* Li2Au3Zn2 (I213): PBE magnetic moment per atom 0.00 μB/atom
* zinc palladium oxide ZnPdO3 (R-3): vdW-DF-cx magnetic moment per atom 0.00 μB/atom
* potassium thallium sulfide KTl5S3 (Pnma): r2SCAN+rVV10 magnetic moment per atom 0.00 μB/atom
* Sc4Ru7SiAs5 (I4mm): r2SCAN magnetic moment per atom 0.00 μB/atom
* BeAlF5 (P4/n): r2SCAN magnetic moment per atom 0.00 μB/atom
* intermetallic Pd5PtCu2 (P4/nmm): r2SCAN (remark: the magnetic order is undecided) magnetic moment per atom 0.00 μB/atom
* Mn3SiC (Cmcm): r2SCAN magnetic moment per atom 1.47 μB/atom
* Hf2WO7 (P-3): PBE magnetic moment per atom 0.00 μB/atom
* rubidium sodium hafnium sulfide Rb3NaHf2S6 (C2/m): r2SCAN magnetic moment per atom 0.00 μB/atom
* Fe4Mn2GeSi (R-3m): r2SCAN magnetic moment per atom 0.00 μB/atom
* potassium iron fluoride KFeF5 (C2/c): r2SCAN+U magnetic moment per atom 0.00 μB/atom
* Cs2PtI6 (Fm-3m): r2SCAN+rVV10 magnetic moment per atom 0.00 μB/atom
* lithium scandium sulfide LiScS2 (R-3m): r2SCANh magnetic moment per atom 0.00 μB/atom
* Li4IrN2 (Immm): r2SCAN magnetic moment per atom 0.03 μB/atom
* rubidium mercury fluoride Rb2Hg3F9 (Cmmm): r2SCAN magnetic moment per atom 0.00 μB/atom
* Ba2ZrO4 (I4/mmm): r2SCAN+rVV10 magnetic moment per atom 0.00 μB/atom